First-principles data

VNi4As2 (P42/mnm) / DFT-r2SCAN / cell volume per atom: 13 A^3/atom